(010) Ag$_3$F$_7$Mn surface (Cm, no. 8), 3.5 Å film | HSE03 | largest local spin magnetic moment μ$_{spin}$ 2.617 μB
(010) BrCs$_2$I$_3$Pb surface (Immm, no. 71), 9.3 Å film | r²SCAN | CBM depth below vacuum 3.1 eV
C$_2$CoLa (Amm2, no. 38) | r²SCAN | E$_f$ -0.4 eV atom⁻¹
Zn4CdS4Se (I-4) | BEEF-vdW (remark: doubtful: it includes the strain energy of another functional's geometry) | E$_f$ -0.8 eV atom⁻¹
Al$_3$La$_9$O$_2$ (P-3m1, no. 164), O-site C, 1 in 4 | r²SCAN | ΔE$_{sub}$ 5.0 eV
(010) HgI$_4$SnTl$_2$ surface (C2/m, no. 12), 9.3 Å film | GGA-PBEsol | ionisation energy 5.4 eV
(100) AgAuZr$_2$ surface (I4/mmm, no. 139), 10.6 Å film | r2SCAN+SOC | N(E) within ~0.2 eV of E$_F$ 1.185 states/eV per atom
Co6Cu (C2/m) | PBEsol+DMFT | max. long-lived d moment (PM state) 0.783 μB | maximum short-time (τ = 0) d-shell moment 1.605 μB | quasiparticle mass enhancement 2.185
B$_2$MoNi (P2$_1$/m, no. 11) | MACE-MPA-0 (machine-learned potential) (remark: without LO-TO splitting) | highest Γ-point phonon frequency 844 cm-1
(10-10) HfMn$_2$ surface (P6$_3$/mmc, no. 194), 8.4 Å film | r²SCAN (remark: doubtful) | work function 3.9 eV
S$_4$SnZr (P2$_1$, no. 4) | HSE12 | calculated direct band gap 1.908 eV
(110) LaN$_2$ surface (Fm-3m, no. 225), 4.1 Å film | HSE06 | calculated band gap E$_g$ 0.0 eV
Fe$_4$GaGePd$_2$Pt$_2$Si$_2$ (I4mm, no. 107) | r²SCAN | ρ 10.44 g/cc | avg. NN distance r$_{NN}$ 2.415 Å | unit cell dimension a 5.067 Å | lattice constant c 12.70 Å | average distance from Ge to its 9 nearest neighbors 2.543 Å | average distance from Ga to its 9 nearest neighbors 2.534 Å
Ca$_6$S$_5$Se (C2/m, no. 12) | GLLB-SC | m$_h$* (harmonic average over directions) 0.597 m_0
(10-10) Al$_6$FeGe$_2$ surface (P-62m, no. 189), 5.8 Å film | PBEsol+DMFT | max. long-lived d moment (PM state) 0.322 μB | maximum short-time (τ = 0) d-shell moment 1.669 μB | quasiparticle mass enhancement 1.211
AlIn$_6$P$_5$Sb$_2$ (P1, no. 1), neutral P self-interstitial, 28-atom cell, from the pure elements | MS0 (remark: doubtful: it includes the strain energy of another functional's geometry) | ΔE$_f$ 2.4 eV
Ge$_4$Si$_3$Sn$_5$ (Cm, no. 8), Sn-site Tl (next to 1 Ge and 3 Sn), 1 in 15 | r²SCAN | unit cell dimension a 15.82 Å | b 4.169 Å | lattice constant c 10.18 Å | average bond length at the dopant site (4 nearest neighbors) 2.715 Å | volume change per atom -0.205 %
AlInN$_4$ScY (P2/m, no. 10) | GGA-PBEsol | m$_h$* (harmonic average over directions) 0.813 m_0 | shear modulus (VRH average) 111.6 GPa | Young's modulus (Voigt–Reuss–Hill average) 281.7 GPa | frequency of the highest optical mode at Γ in the computed cell 623.5 cm-1 | YSc$_2$InN$_4$–YAl$_2$InN$_4$ mixing energy (P2/m endmembers as reference) 11.79 meV atom⁻¹ | ν (Hill average) 0.262
(11-20) NdRbS$_2$ surface (R-3m, no. 166), 4.1 Å film | HSE06 | calculated band gap E$_g$ 3.6 eV
Ti4C3Bi (R-3m), (11-20) surface, 7.9 Å film | HSE12 | calculated band gap E$_g$ 0.0 eV
Sr2PtAuN (P4/mmm), neutral Au interstitial, 30-atom cell, from the pure elements | r²SCAN | ΔE$_f$ 1.1 eV
CoFe$_{10}$Mn$_2$Ni (Amm2, no. 38) | GGA-PBEsol (remark: doubtful) | total magnetic moment per atom 1.4 Bohr magnetons per atom
(001) AuPSr surface (P2$_1$3, no. 198), 9.8 Å film | PET-OMAD-S (machine-learned potential) | specific surface energy 0.8 J/m^2
Mg$_2$MnO$_6$Pb (R3, no. 146) | GGA-PBEsol | unit cell dimension a 5.185 Å | lattice constant c 13.87 Å | ρ 6.276 g/cc | avg. NN distance r$_{NN}$ 1.956 Å | average distance from Mg to its 6 nearest neighbors 2.088 Å
Mo$_3$Nb$_2$Ta (Amm2, no. 38) | HSE06 | calculated band gap E$_g$ 0.0 eV
(311) diamond cubic elemental silicon surface (Fd-3m, no. 227), 6.6 Å film, hydrogen-capped | r²SCAN | ionisation energy 5.4 eV
Nb$_2$TiZn$_6$ (P6/mmm, no. 191), neutral Ti-on-Nb antisite, 27-atom cell | r²SCAN | mean outward NN displacement Δr around the defect -0.003 Å | maximum host-atom displacement 0.019 Å
BaGaGeH (P3m1, no. 156), neutral Ge self-interstitial, 36-atom cell, from the pure elements | HSE06 (remark: doubtful: it includes the strain energy of another functional's geometry) | ΔE$_f$ 4.1 eV
ordered SrPtGa$_{0.5}$Al$_{0.5}$ (Ibam, no. 72) | BEEF-vdW | N(E) within ~0.4 eV of E$_F$ 0.566 states/eV per atom
Ta3NbN4O4 (C2) | SevenNet-l3i5 (machine-learned potential) | bulk elastic modulus 205 GPa
(100) In$_3$Sr$_2$ surface (Fdd2, no. 43), 11.3 Å film | GGA-PBEsol | N(E) within ~0.2 eV of E$_F$ 0.696 states/eV per atom
Ba2ZrMoO6 (I4/mmm) | GGA-PBEsol | N(E) within ~0.4 eV of E$_F$ 0.378 states/eV per atom | largest local spin magnetic moment μ$_{spin}$ 0.000 μB